Computed values

GaCo$_4$Ru$_3$ [P4/mmm] | DFT (PBEsol) | DOS within ~0.2 eV of E$_F$ 1.353 states/eV per atom
Cs2LiMnI6 [P-3m1] | WC | DOS within ~0.2 eV of E$_F$ 0.234 states/eV per atom | degree of spin polarisation around E$_F$ 99.83 % | largest atomic spin magnetic moment 4.009 Bohr magnetons
Al$_3$Cu$_2$CoHfScLi [Pm] | r2SCAN meta-GGA | DOS within ~0.2 eV of E$_F$ 0.528 states/eV per atom | Voigt–Reuss–Hill shear modulus 47.71 GPa | aggregate Young's modulus Y (VRH) 124.1 GPa | polycrystalline Poisson's ratio ν (Hill average) 0.300 | longitudinal sound velocity v$_l$ (polycrystalline) 5.261 km/s | polycrystalline transverse sound velocity 2.810 km/s
Fe4NiGa5 [P4/mmm] | DFT (PBEsol) | DOS within ~0.2 eV of E$_F$ 0.933 states/eV per atom | degree of spin polarisation around E$_F$ -62.64 % | largest atomic spin magnetic moment 0.853 Bohr magnetons
Cd$_2$Os$_2$LaC [P4/mmm] | r2SCAN meta-GGA | DOS within ~0.2 eV of E$_F$ 0.627 states/eV per atom
Pd5SnAs2 [Immm] | r2SCAN+rVV10 | DOS within ~0.2 eV of E$_F$ 0.471 states/eV per atom
L21 SnCuNi$_2$ | HSEsol | DOS within ~0.2 eV of E$_F$ 0.358 states/eV per atom | average band velocity magnitude at E$_F$ 9.391 10⁵ m/s
BaAu4Bi4 [I4/m] | DFT (PBEsol) (remark: doubtful) | DOS within ~0.2 eV of E$_F$ 0.372 states/eV per atom
Ti2MoGe2Si4 [C222], -0.75% biaxial strain in the (100) plane | AM05 | DOS within ~0.2 eV of E$_F$ 0.292 states/eV per atom
ordered Sb$_2$Se$_{0.5}$Te$_{2.5}$ [Imm2], external pressure of 1.5 GPa | r2SCAN meta-GGA | DOS within ~0.2 eV of E$_F$ 0.617 states/eV per atom
InNi$_3$Mg$_4$ [P4/mmm], same cell size and shape as Mg$_4$Pd$_3$In | DFT (PBEsol) | DOS within ~0.2 eV of E$_F$ 0.531 states/eV per atom
ordered InAs$_{0.5}$Sb$_{0.5}$ [P4/nmm], input structure in space group P4/nmm | v2-sregTM (remark: doubtful) | DOS within ~0.2 eV of E$_F$ 0.335 states/eV per atom
W3Cr2 [P4/mmm] | mBEEF | DOS within ~0.2 eV of E$_F$ 0.434 states/eV per atom
Ga$_2$InY$_2$P$_5$ [I4mm] | DFT (PBEsol) | DOS within ~0.2 eV of E$_F$ 0.332 states/eV per atom
Cu$_3$GeTe$_4$ [I$\bar{4}$2m] | DFT (PBEsol) | DOS within ~0.2 eV of E$_F$ 0.420 states/eV per atom
MoMn$_2$N [R3m], under biaxial strain of +2% in the (11$\bar{2}$0) plane, other dimensions fixed | HSE06 hybrid DFT | DOS within ~0.2 eV of E$_F$ 0.416 states/eV per atom | degree of spin polarisation around E$_F$ -1.11 % | largest atomic spin magnetic moment 3.099 Bohr magnetons
Hf$_6$NO [R$\bar{3}$], external pressure of 1.5 GPa | HSE06 hybrid DFT | DOS within ~0.2 eV of E$_F$ 0.297 states/eV per atom
AlW$_6$Mo [R$\bar{3}$m] | optB88-vdW | DOS within ~0.2 eV of E$_F$ 0.580 states/eV per atom
Y4CoCuS2 [Amm2], -1.5% biaxial strain in the (001) plane | WC | DOS within ~0.2 eV of E$_F$ 0.623 states/eV per atom | strain energy 5.824 meV per atom | average in-plane stress (σ$_{xx}$ + σ$_{yy}$)/2 (tensile > 0) -3.163 GPa
La$_3$B$_2$C$_2$N$_2$ [C2/m], under biaxial strain of +1% in the (100) plane, other dimensions fixed | WC | DOS within ~0.2 eV of E$_F$ 0.230 states/eV per atom
LaCa$_3$Se$_4$ [Cmmm] | LAK | DOS within ~0.2 eV of E$_F$ 0.279 states/eV per atom
BiBa$_3$As$_4$ [Immm], +1.5% strain applied along the [001] axis | optB88-vdW (remark: doubtful) | DOS within ~0.2 eV of E$_F$ 0.372 states/eV per atom
Nb$_2$Ti [Cmcm] | HSE06 hybrid DFT | DOS within ~0.2 eV of E$_F$ 1.000 states/eV per atom
Hf2Ti2NbN5 [R-3m] | HSE06 hybrid DFT | DOS within ~0.2 eV of E$_F$ 0.268 states/eV per atom